Calculated properties

According to DSH, a Mn substitutional on Cr (Mn_Cr) in AlCr (No. 227) (1 in 16) (remark: doubtful) has a net spin moment of the cell of 0.489 μB and a largest spin moment on one atom of 4.300 μB.
According to DFT (LDA), an O substitutional on F (O_F) (next to 1 As) in CuAsF5 (No. 15) (1 in 20) (remark: not the ground state; doubtful) has a net spin moment of the cell of 0.000 μB and a largest spin moment on one atom of 0.000 μB.
At the DFT (LDA) level, a Zn substitutional on In (Zn_In) (site 2 of 2) in In2ScRbCl6 (No. 146) (1 in 6) (remark: doubtful: the moment doesn't fit the electron count, so bands are partly filled on this k-mesh) shows a net spin moment of the cell of 0.778 μB and a largest spin moment on one atom of 0.237 μB.
According to LAK, an Ir substitutional on Si (Ir_Si) (site 1 of 2) in SiO2 (silicon(IV) oxide) (No. 72) (8.33% Ir) has a net spin moment of the cell of 1 μB and a largest spin moment on one atom of 0.659 μB.
According to r2SCAN+D3(BJ)-ATM, a neutral Rb vacancy in Rb2SnSb2 (Ibam) (30-atom cell) has a net spin moment of the cell of 0.998 μB and a largest spin moment on one atom of 0.110 μB.
At the DFT-PBEsol level, a Fe substitutional on Al (Fe_Al) in monoclinic aluminum orthoniobate (25% Fe) shows a net spin moment of the cell of 5 μB and a largest spin moment on one atom of 3.805 μB.
At the TASK level, a neutral vacancy on the P sublattice (V_P) (next to 4 B) in Al3B5N5P3 (No. 1) (32-atom cell) shows a net spin moment of the cell of 1.001 μB and a largest spin moment on one atom of 0.322 μB.
At the mBEEF level, a Ga substitutional on Si (Ga_Si) in HP3-silicon(IV) sulfide (1 in 8) (remark: doubtful) shows a net spin moment of the cell of 0.998 μB.
According to PBEsol+SOC, a Fe substitutional on Se (Fe_Se) (site 1 of 2) in epsilon-indium(II) selenide (1 in 16) has a net spin moment of the cell of 2.073 μB, a largest spin moment on one atom of 2.652 μB and a largest orbital moment on one atom, in size of 0.345 μB.
According to DFT-PBEsol, a Se substitutional on S (Se_S) in CuY2S2Te2O14 (No. 2) (1 in 6) (remark: doubtful: two programs disagree under PBEsol) has a net spin moment of the cell of 3 μB.
At the DFT-PBEsol level, a neutral vacancy on the S sublattice (V_S) (site 1 of 3) in CuHo3SiS7 (No. 173) (24-atom cell) (remark: doubtful) shows a net spin moment of the cell of 23.56 μB and a largest spin moment on one atom of 3.702 μB.
At the hybrid DFT (HSE06) level, neutral antisite vanadium on the Ti sublattice (6-fold site) in VTi3Te6 (No. 148) (30-atom cell) (remark: doubtful) shows a net spin moment of the cell of 7.814 μB and a largest spin moment on one atom of 2.531 μB.
At the PBEsol+SOC level, a neutral Cl vacancy in MnN4H8Cl2 (C2/m) (45-atom cell) shows a net spin moment of the cell of 13.99 μB, a largest spin moment on one atom of 4.433 μB and a largest orbital moment on one atom, in size of 0.026 μB.
At the r2SCAN+D4 level, a neutral vacancy on the Sb sublattice (V_Sb) (site 1 of 2) in Al6PAs3Sb2 (No. 156) (48-atom cell) (remark: doubtful) shows a net spin moment of the cell of 1 μB.
At the DFT (r2SCAN) level, Sn substituting for Re in ReSTe (F-43m) (1 in 16) (remark: doubtful: the moment doesn't fit the electron count, so bands are partly filled on this k-mesh) shows a net spin moment of the cell of 1.75 μB and a largest spin moment on one atom of 0.442 μB.
According to BEEF-vdW, Al substituting for Mg in MgBrAt (C2/m) (1 in 12) has a net spin moment of the cell of 1.001 μB and a largest spin moment on one atom of 0.243 μB.
At the SCAN level, N substituting for Se (site 1 of 4) in W2CrSe4Te2 (P3m1) (1 in 16) (remark: doubtful: the moment doesn't fit the electron count, so bands are partly filled on this k-mesh) shows a net spin moment of the cell of 10.62 μB and a largest spin moment on one atom of 3.113 μB.
At the DFT (LDA) level, Pb substituting for In (site 2 of 3) in In3Al4As5Sb2 (Cm) (1 in 9) (remark: doubtful) shows a net spin moment of the cell of 0.000 μB and a largest spin moment on one atom of 0.000 μB.
At the MGGAC level, a neutral Ba self-interstitial (Ba_i) in Cr2Tl2BaO8 (No. 166) (26-atom cell) shows a net spin moment of the cell of 1.999 μB and a largest spin moment on one atom of 0.963 μB.
According to DFT (r2SCAN), Cl substituting for O (site 1 of 4) in CoP2O7 (C2) (1 in 21) has a net spin moment of the cell of 14 μB and a largest spin moment on one atom of 3.232 μB.
At the DFT (r2SCAN) level, a neutral Al vacancy in FeAlF6 (P-31c) (48-atom cell) shows a net spin moment of the cell of 27 μB and a largest spin moment on one atom of 3.670 μB.
According to DFT-PBEsol, a Sr substitutional on Mo (Sr_Mo) in layered hexagonal MoMgN2 (1 in 8) (remark: doubtful) has a net spin moment of the cell of 1.363 μB and a largest spin moment on one atom of 0.197 μB.
At the WC level, a Co substitutional on Si (Co_Si) in reidite (zirconium(IV) silicate) (1 in 4) shows a net spin moment of the cell of 4.968 μB and a largest spin moment on one atom of 3.010 μB.
According to BEEF-vdW, a Rh substitutional on Zn (Rh_Zn) in kesterite copper zinc tin sulphide (1 in 4) (remark: doubtful) has a net spin moment of the cell of 0.110 μB and a largest spin moment on one atom of 0.061 μB.
At the DFT-PBEsol level, an O substitutional on F (O_F) (site 2 of 6) in a sheet of Bi2ZnF12 (2.78% O) shows a net spin moment of the cell of 1 μB and a largest spin moment on one atom of 0.821 μB.
According to DFT (r2SCAN), a neutral In vacancy (next to 1 In and 3 Te) in InGaSTe (Pm) (32-atom cell) (remark: doubtful) has a net spin moment of the cell of 1 μB.
According to DFT (LDA), a Bi substitutional on Te (Bi_Te) (site 4 of 4) in Zn3HgTe4 (No. 160) (1 in 16) (remark: doubtful: the moment doesn't fit the electron count, so bands are partly filled on this k-mesh) has a net spin moment of the cell of 0.509 μB and a largest spin moment on one atom of 0.153 μB.
At the HSEsol level, neutral antisite Cr on the Nb sublattice (Cr_Nb) in NbCrCN (No. 123) (32-atom cell) shows a net spin moment of the cell of 2.798 μB and a largest spin moment on one atom of 2.684 μB.
According to r2SCAN+D3(BJ)-ATM, Cu13Ti2Sc11O26 (No. 2) (close pair) has a net spin moment of the cell of 2 μB and a largest spin moment on one atom of 0.730 μB.
According to DFT (r2SCAN), P substituting for S (site 3 of 4) in Zn8S4Se3Te (P3m1) (1 in 12) (remark: doubtful) has a net spin moment of the cell of 0.500 μB and a largest spin moment on one atom of 0.080 μB.
At the r2SCAN+rVV10 level, a Br substitutional on F (Br_F) (3-fold site) in CrNa2F4 (No. 14) (1 in 16) shows a net spin moment of the cell of 16 μB and a largest spin moment on one atom of 3.291 μB.
At the DFT (r2SCAN) level, a neutral vacancy on the As sublattice (V_As) (site 3 of 3) in Al7P2As3Sb2 (No. 160) (56-atom cell) (remark: doubtful: the moment doesn't fit the electron count, so bands are partly filled on this k-mesh) shows a net spin moment of the cell of 0.701 μB and a largest spin moment on one atom of 0.066 μB.